At the vdW-DF3-opt2 level, MgCd2Sn2Te5 (I-4m2) shows a formation energy of -0.30 eV per atom.

At the WC level, rhombohedral K2AuH (R-3m, No. 166) shows a formation energy of -0.13 eV per atom.

At the DFT-LDA level, monoclinic InAlGaAs2Sb (Cm, No. 8) shows a formation energy of -0.22 eV per atom.

At the rMS-RPBEl level, trigonal Mg3HgO4 (P3m1, No. 156) shows a formation energy of -1.84 eV per atom.

According to DFT (PBEsol), orthorhombic ZnCd4S2Se3 (Imm2, No. 44) has a formation energy of -0.61 eV per atom.

At the HSE06 hybrid DFT level, Ta2V5 (I4/mmm) shows a formation energy of 0.02 eV per atom.

At the DFT (PBEsol) level, tetragonal MgRh2Al (P4/mmm, No. 123) shows a formation energy of -0.80 eV per atom.

At the mBEEF level, trigonal SrPbCd2O2S2 (P3m1, No. 156) (remark: doubtful: it includes the strain energy of another functional's geometry) shows a formation energy of -1.39 eV per atom.

At the PET-OMat-S (machine-learned potential) level, tetragonal BaPt2As (I-42d, No. 122) shows a formation energy of -0.76 eV per atom.

According to DFT (PBEsol), tetragonal Ti3Au (I4/mmm, No. 139) has a formation energy of -0.27 eV per atom.

At the r2SCAN+rVV10 level, NbReSSe3 (P3m1) (remark: doubtful: it includes the strain energy of another functional's geometry) shows a formation energy of -0.67 eV per atom.

At the AM05 level, monoclinic Rb2YScSe4 (P2/m, No. 10) shows a formation energy of -1.77 eV per atom.

According to DFT (PBEsol), hexagonal ZrNi3Si2 (P6/mmm, No. 191) has a formation energy of -0.74 eV per atom.

According to HSE06 hybrid DFT, Ca2La2Zn (Cmcm) has a formation energy of -0.06 eV per atom.

At the optB88-vdW level, tetragonal CaZn4Si3 (P4/mmm, No. 123) shows a formation energy of -0.19 eV per atom.

According to DFT (PBEsol), Hf2RuN3 (Immm) has a formation energy of -1.14 eV per atom.

According to HSE06 hybrid DFT, orthorhombic BaCa (Pmmn, No. 59) (remark: doubtful: it includes the strain energy of another functional's geometry) has a formation energy of 0.07 eV per atom.

At the rMS-RPBEl level, Ba3SrSSe3 (Pmmm) shows a formation energy of -2.10 eV per atom.

According to MS2, Cs2PdTe2 (Immm) (remark: doubtful: it includes the strain energy of another functional's geometry) has a formation energy of -0.88 eV per atom.

At the r2SCAN meta-GGA level, LiAgCu (Imm2) shows a formation energy of -0.02 eV per atom.

At the PET-OMat-S (machine-learned potential) level, orthorhombic VWAgPt (Pmmm, No. 47) shows a formation energy of 0.16 eV per atom.

According to DFT (PBEsol), monoclinic MgAgGaSe3 (Cm, No. 8) has a formation energy of -0.65 eV per atom.

According to r2SCAN meta-GGA, AgCuCdSnSe4 (I-4) has a formation energy of -0.43 eV per atom.

According to r2SCAN+D3(BJ)-ATM, orthorhombic In6PAs5 (C222, No. 21) has a formation energy of -0.37 eV per atom.